Simulation summary

crystal & symmetry & theory & remark & enthalpy of formation [eV atom⁻¹] \\
\hline
orthorhombic Y2NiAg & Amm2 & RPA@r2SCAN & - & -0.36 \\
trigonal TaZr2Te6 & P-3m1 & r2SCAN+rVV10 & - & -0.81 \\
V3Mn6Zn2Cd & Cmmm & DFT (r2SCAN) & doubtful & -0.16 \\
orthorhombic Ta4Nb2Mo & Cmmm & PET-OMat-S (machine-learned potential) & - & 0.06 \\
rhombohedral NaLaHf2O6 & R3 & hybrid DFT (HSE06) & - & -3.34 \\
tetragonal Sc6IrRu3Tl2 & I4mm & DFT-PBEsol & - & -0.61 \\
monoclinic Be2Ge2P3Sb & C2 & r2SCAN+rVV10+SOC & - & -0.21 \\
NbMo3C2N2 & P-3m1 & mBEEF & doubtful: it includes the strain energy of another functional's geometry & -0.31 \\
rhombohedral NaLi2AlF6 & R-3 & RPA@r2SCAN & - & -3.42 \\
rhombohedral Si3Ge5 & R3m & hybrid DFT (HSE06) & doubtful: it includes the strain energy of another functional's geometry & 0.02 \\
tetragonal Rh4NiAu & P4/mmm & MACE-MPA-0 (machine-learned potential) & - & 0.10 \\
monoclinic Na2AcYS4 & P2/m & PET-MAD-S 1.6 (machine-learned potential) & - & -2.12 \\
tetragonal Mg2ScAl & P4/mmm & rVV10 & - & -0.19 \\
tetragonal SrSnSSe & P4/mmm & RPA@r2SCAN & - & -1.41 \\
CuGa2S4 & I-4 & hybrid DFT (HSE06) & - & -0.55 \\
Mn2Mo & I4/mmm & OFR2 & doubtful & 0.15 \\